Calculated properties

## SiC (space group P63mc), cleavage on the (10-10) plane, 4H polytype, cut between atomic planes 0.89 Å apart, with Si and C outermost on both sides
PBEsol on rescaled r2SCAN geometries results
remark: not checked against measurements; may be of another magnetic state
ideal work of separation to form two surfaces relaxed with (1×1) periodicity: 6.19 J/m2
unrelaxed cleavage energy (total for both faces): 7.34 J/m2
maximum traction under rigid separation (estimated at the r2SCAN peak-traction opening): 54.5 GPa

## MgO (space group Fm-3m), cleavage on the (210) plane, interlayer spacing 0.94 Å at the cut, mixed Mg/O termination on both faces
r²SCAN results
remark: not checked against measurements
ideal work of separation to form two surfaces relaxed with (1×1) periodicity: 3.73 J/m2
unrelaxed cleavage energy (total for both faces): 4.30 J/m2
ideal cleavage strength (rigid separation): 29.5 GPa
displacement jump at peak traction: 0.51 Å
ideal work of separation per severed bond (no relaxation): 0.88 eV

## BN (space group P63/mmc), cleavage on the (10-10) plane, layered hexagonal structure, cleaved between atomic planes separated by 1.44 Å, each surface terminated by both B and N
r2SCAN+rVV10 results
remark: not checked against measurements
ideal work of separation to form two surfaces relaxed with (1×1) periodicity: 4.13 J/m2
unrelaxed cleavage energy (total for both faces): 12.53 J/m2
ideal cleavage strength (rigid separation): 97.0 GPa
displacement jump at peak traction: 0.45 Å
ideal work of separation per severed bond (no relaxation): 6.38 eV

## Ru (space group P63/mmc), cleavage through a sheet of Cu on Ru sites in the (0001) plane, Cu coverage 3.95 atoms nm⁻² or 1 per 4 primitive 1×1 cells, no net cell charge, cleavage through a 2.13 Å interlayer gap
r2SCAN+rVV10 on r2SCAN geometries results
remark: not checked against measurements
relaxed work of separation W_sep (both surfaces combined): 5.89 J/m2